First-principles data

Calculations on Re₃CoSi₄(21-31) surface (#146) (nonmagnetic calculation) with r²SCAN yield a surface energy σ of 2.44 J/m^2.
With r²SCAN, we obtain for the (011) surface of La4Ga2O9 (P21/c) a surface energy σ of 0.98 J/m^2.
With r²SCAN, we obtain for the (11-20) surface of W7Mo (R-3m) a surface energy σ of 3.46 J/m^2.
With r²SCAN, we obtain for LaReIrSi₂(001) surface (#119) a surface energy σ of 1.39 J/m^2.
Calculations on a (11-20)-oriented surface of lanthanum indium oxide (LaInO₃) (#148) with r²SCAN (remark: perhaps lowered by a distortion) yield a surface energy σ of 0.93 J/m^2.
Calculations on Rb₂VSe₃(20-1) surface (#12) with r²SCAN yield a surface energy σ of 0.19 J/m^2.
Calculations on the (001) surface of BaPd2Si2 (P4/mmm) with r²SCAN yield a surface energy σ of 0.86 J/m^2.
Calculations on Zr₆CO₂(0001) surface (#162) with r²SCAN yield a surface energy σ of 1.60 J/m^2.
Calculations on Hf₂TiSi₂(210) surface (#127) with r²SCAN yield a surface energy σ of 2.37 J/m^2.
With r²SCAN, we obtain for LaYAl₂O₆(010) surface (#31) a surface energy σ of 1.56 J/m^2.
With GGA-PBEsol, we obtain for YTiSi(001) surface (#129) a surface energy σ of 0.89 J/m^2.
With r2SCAN+rVV10, we obtain for the (001) surface of Cd3AsTe2 (Cmc21) a surface energy σ of 0.24 J/m^2.
Calculations on the (110) surface of MgZn3Te4 (I-42m) with r²SCAN yield a surface energy σ of 0.33 J/m^2.
With r2SCAN+rVV10, we obtain for Se₅S(201) surface (#5) (remark: may be polar) a surface energy σ of 0.22 J/m^2.
With r²SCAN, we obtain for Sm₂BiSb(10-14) surface (#166) a surface energy σ of 0.57 J/m^2.
Calculations on TlIn₃Se₄(100) surface (#97) with r2SCAN+rVV10 yield a surface energy σ of 0.32 J/m^2.
Calculations on the (010) surface of Ni(HNO3)(NO3)2 (Pc) with r2SCAN+U+rVV10 (remark: perhaps lowered by a distortion) yield a surface energy σ of 0.39 J/m^2.
With r²SCAN, we obtain for TaPd₃(30-31) surface (#194) a surface energy σ of 2.03 J/m^2.
With r²SCAN, we obtain for a (101)-oriented surface of iron monoaluminide (FeAl) (#74) a surface energy σ of 2.03 J/m^2.
Calculations on Lu₅Si₃C(10-11) surface (#193) with r²SCAN yield a surface energy σ of 1.36 J/m^2.
Calculations on a (0001)-oriented surface of CsNi₂SiO₃(AsO₄) (#148) with r2SCAN+U+rVV10 yield a surface energy σ of 0.16 J/m^2.
Calculations on GdMgSn(112) surface (#139) with r²SCAN yield a surface energy σ of 0.87 J/m^2.
Calculations on Ni₇GaO₁₂(0001) surface (#146) with r²SCAN yield a surface energy σ of 1.01 J/m^2.
Calculations on Sr₃Bi₂O(150) surface (#63) with r2SCAN+rVV10 yield a surface energy σ of 0.61 J/m^2.